{"compound": "fluorinated monoclinic HfO2(-111) surface (18.3 F/nm²)", "system": "surface F atom (bonded to 2 Hf; 3.1 Å below the adsorbate-free surface's top heavy atom) beside intact adsorbed TaCl5, adsorbed at an areal density of 0.76/nm²", "method": "r2SCAN ΔSCF on r2SCAN+rVV10 geometries", "remark": "its lab check passed, but had no case like this; the surface is metastable, as it has a lower form; partly dissociated, with a bond stretched by over 18%; a bond of the surface opens", "F 1s core-level binding energy (CLBE, from the surface's pre-adsorption vacuum level, aligned to one measured peak) [eV]": 693.39}